prereaction complex for the insertion RhCl3(g) + SiCl2(g) → Rh(SiCl3)Cl2(g), singlet state | ωB97X-D3(BJ) | Rh-Cl distance (additional bond between the two reactants) 2.47 Å | Rh-Cl Mayer bond order (additional bond between the two reactants) 0.45 | total Hirshfeld charge on the first reactant's atoms -0.08 e
gas-phase conversion of RhCl3 to Rh(CH3O)Cl2 via protonolysis by CH3OH with release of HCl | ωB97X-D3(BJ) (remark: a ground state's spin is unsure) | Rh-Cl distance (reacting bond in the first reactant) 2.16 Å | Rh-Cl Mayer bond order (reacting bond in the first reactant) 1.09 | Hirshfeld charge on the Rh in the first reactant 0.47 e